compound & system & theory & remark & initial-state O 1s core-level binding energy shift relative to the O average in the defect-free film [eV] & O 1s binding energy shift in the initial-state approximation, relative to the same atom without the defect [eV] \\
\hline
amorphous InGaZnO$_{4}$ cooled from the melt at 270 K/ps & O atom (bonded to 1 In, 1 Ga and 1 Zn; 3.32 Å from the defect) at an O vacancy (charge 0; the missing O was bonded to 2 In and 1 Zn; nearest metals Zn at 1.7 Å, In at 1.8 Å, In at 2.3 Å, Ga at 3.2 Å and Ga at 3.2 Å) & r2SCAN & not checked against measurements; a learned potential made the glass; with the core hole its sign may differ & -0.13 & -0.16 \\
In-Zn-O in the amorphous phase (In:Zn at. ratio 1:3) & O atom (bonded to 3 In and 1 Zn; 2.53 Å from the defect) at an O vacancy (charge +2; the missing O was bonded to 2 In and 1 Zn; nearest metals In at 2.3 Å, Zn at 2.3 Å, In at 2.7 Å, Zn at 2.8 Å and Zn at 2.9 Å) & r2SCAN & not checked against measurements; a learned potential made the glass; without the cell's charged background, about 0.2 eV higher per unit of positive charge; with the core hole its sign may differ & 0.13 & 0.38 \\